- VPtO$_{4}$ (I4$_{1}$md): r2SCAN (remark: not the ground state) D$_{calc}$ 8.297 g cm⁻³, mean NN distance 1.928 angstrom, lattice constant a 6.368 angstrom, cell parameter along the c axis 6.120 angstrom, mean bond length between the V site and its 6 nearest neighbours 1.929 angstrom
- Au$_{3}$VTe$_{4}$ (P-43m): r2SCAN D$_{calc}$ 7.853 g cm⁻³, mean NN distance 2.660 angstrom, lattice constant a 6.246 angstrom, mean bond length between the Au site and its 4 nearest neighbours 2.685 angstrom